{"compound": "Ru5Pt4 intermetallic", "space_group": "I4/mmm, #139", "system": "iron at the platinum position, substitution level 1/12", "method": "MACE-MPA-0 (machine-learned potential)", "substitution energy E_sub [eV]": 0.14}
{"compound": "BaIrO4", "space_group": "C2/c", "method": "r²SCAN", "V/N [Å³ per atom]": 16.4}
{"compound": "beta-AlLiH4(0 0 1) surface", "system": "film thickness 5.2 Å", "method": "r²SCAN", "conduction band minimum below the vacuum level [eV]": 1.85}
{"compound": "titanium molybdenum germanide TiMoGe4", "space_group": "C2/m, #12", "system": "scandium at the titanium position, substitution level 1/6", "method": "r²SCAN", "electronic DOS in a window of about ±0.4 eV centered on the Fermi energy [states/eV per atom]": 0.374}
{"compound": "palladium tin phosphide Pd7SnP2", "space_group": "Fmmm, #69", "method": "PET-OMat-S (machine-learned potential)", "V/N [Å³ per atom]": 15.9}
{"compound": "indium rhenium oxide In6ReO12", "space_group": "R-3, #148", "system": "neutral hydrogen interstitial, simulation box of 38 atoms", "method": "EV93", "total magnetization of the cell [μB]": 3.002, "maximum atom-resolved spin moment [μB]": 1.598}
{"compound": "Mg2CdZn2S5", "space_group": "I-4m2", "system": "(100) surface, 5.9 Å film", "method": "r²SCAN", "surface energy σ [J m-2]": 0.61}
{"compound": "NiGeO3(0001) surface", "space_group": "R-3, #148", "system": "film thickness 9.1 Å", "method": "r²SCAN", "ionization energy [eV]": 5.41}
{"compound": "titanium vanadium telluride Ti3VTe8", "space_group": "R-3m, #166", "method": "r2SCAN+D3(BJ)", "cell length a [angstrom]": 7.467, "unit-cell parameter c [angstrom]": 20.58, "D_calc [g/cm³]": 6.092, "⟨d_NN⟩ [angstrom]": 2.748, "average interlayer distance d [angstrom]": 6.861}
{"compound": "InAlS3", "space_group": "Cmc21", "system": "sheet, 3 layers", "method": "LDA", "conduction band minimum below the vacuum level [eV]": 5.00}
{"compound": "NpAsTe(1 0 0) surface", "space_group": "P4/nmm, #129", "system": "film thickness 10.1 Å", "method": "GGA-PBEsol", "⟨d_NN⟩ [angstrom]": 2.908, "slab thickness d between the centres of the outermost atoms [angstrom]": 8.513, "minimum distance between any two atoms [angstrom]": 2.721}
{"compound": "molybdenum aluminum sulfide Mo4AlS8", "space_group": "I-4m2, #119", "system": "(0 0 1) slab, film thickness 14.5 Å", "method": "HSE", "maximum atom-resolved spin moment [μB]": 0.254}
{"compound": "In2Cs2As2O(0 1 0) surface", "space_group": "C2/m, #12", "system": "film thickness 6.5 Å", "method": "HSE", "conduction band minimum below the vacuum level [eV]": 2.69}
{"compound": "hafnium tantalum carbide Hf3Ta4C7", "space_group": "C2/m, #12", "system": "neutral tantalum monovacancy (site 2 of 2), relative to the pure elements, supercell of 42 atoms", "method": "TM", "remark": "doubtful: it includes the strain energy of another functional's geometry", "E_form [eV]": 4.92}
{"compound": "Bi2STeI2", "system": "ultrathin sheet", "method": "AM05", "remark": "doubtful", "ionization energy [eV]": 6.02}
{"compound": "ordered AlP0.4As0.2Sb0.4(11-20) surface", "space_group": "R3m, #160", "system": "film thickness 6.1 Å", "method": "HSE", "surface energy σ [J m-2]": 0.72}
{"compound": "Ca2LaZn3 intermetallic", "space_group": "P4/mmm, #123", "system": "(1 1 0) slab, film thickness 10.2 Å", "method": "BEEF-vdW", "calculated E_g [eV]": 0.00}
{"compound": "MgMo3S4", "space_group": "P-1", "system": "Sc substituting for Mg, 1 in 4", "method": "HSE", "remark": "doubtful: it includes the strain energy of another functional's geometry", "substitution energy E_sub [eV]": -0.48}
{"compound": "Pd13Ag3 intermetallic", "space_group": "Amm2, #38", "method": "HSE", "electronic DOS in a window of about ±0.4 eV centered on the Fermi energy [states/eV per atom]": 0.980}
{"compound": "CsBr3", "space_group": "Pnma", "system": "(010) surface, 9.8 Å film", "method": "HSE", "calculated E_g [eV]": 3.39}
{"compound": "calcium iridium silicide CaIr2Si", "space_group": "I41/amd, #141", "system": "neutral silicon monovacancy, simulation box of 32 atoms", "method": "r²SCAN", "mean outward displacement of first-shell atoms from the defect site [angstrom]": -0.396, "maximum host-atom displacement Δr_max [angstrom]": 1.164}
{"compound": "niobium vanadium telluride Nb3VTe8", "space_group": "R-3m, #166", "system": "ultrathin sheet, 1L", "method": "HSE06+D3(BJ)", "remark": "not the ground state", "electronic DOS in a window of about ±0.2 eV centered on the Fermi energy [states/eV per atom]": 0.212, "degree of spin polarisation around E_F [%]": -5.42, "maximum atom-resolved spin moment [μB]": 2.397}
{"compound": "Au5Ag4Zn4 intermetallic", "space_group": "P-1, #2", "system": "neutral gold antisite on the silver site, simulation box of 26 atoms", "method": "HSE", "remark": "doubtful", "electronic DOS in a window of about ±0.4 eV centered on the Fermi energy [states/eV per atom]": 0.270}
{"compound": "MgYSc2Zn4 intermetallic", "space_group": "R-3m, #166", "method": "GGA-PBEsol", "bulk modulus B_0 [GPa]": 72}
{"compound": "Pt8AgAu intermetallic", "space_group": "P2/m, #10", "method": "HSE", "ΔE_f [eV/atom]": -0.01}
{"compound": "Ti7Ni3", "space_group": "P63mc", "method": "GGA-PBEsol", "V/N [Å³ per atom]": 14.8}
{"compound": "V2MoIr", "space_group": "Fm-3m", "method": "r²SCAN", "electronic DOS in a window of about ±0.4 eV centered on the Fermi energy [states/eV per atom]": 1.079}
{"compound": "zirconium sulfide ZrS2", "space_group": "R-3m, #166", "system": "ultrathin sheet, 4 layers thick", "method": "HISS", "calculated direct band gap [eV]": 3.016}
{"compound": "ordered KPbAs0.5Sb0.5", "space_group": "P3m1, #156", "method": "HSE", "calculated E_g [eV]": 0.58}
{"compound": "CaNi4Au8", "space_group": "C2/m", "system": "Cu substituting for Au (14-fold site), 1 in 16", "method": "r²SCAN", "electronic DOS in a window of about ±0.4 eV centered on the Fermi energy [states/eV per atom]": 0.719}
{"compound": "InAlAsSb", "space_group": "Pm", "system": "P substituting for Sb (next to 1 Al and 3 In), 1 in 6", "method": "GGA-PBEsol", "substitution energy E_sub [eV]": -0.57}
{"compound": "Li2ZnSiS2Te2", "space_group": "C2", "method": "r²SCAN", "v_t (polycrystal) [km/s]": 2.237, "Debye temperature from elastic wave velocities [K]": 259.8}